Calculated properties

## A-type lanthanum sesquioxide, substitutional Si impurity at the La site next to H in an interstitial position (Si_La–Hᵢ), charge +1, spin 1/2, about C1 symmetry, nucleus: La with 7 O at 2.32 to 2.86 Å, 3.79 Å from the atom with the most spin
r2SCAN on HSE06 geometries results
remark: hardly checked against measurements for such a metal; this charge is never the stable one; probably depends on the cell's size; the orbital term is left out, and may be large; the isotropic part lacks core polarization
¹³⁹La isotropic hyperfine coupling constant: 80.2 MHz
¹³⁹La dipolar hyperfine term A_dip (A∥ = A_iso + 2A_dip): 4.36 MHz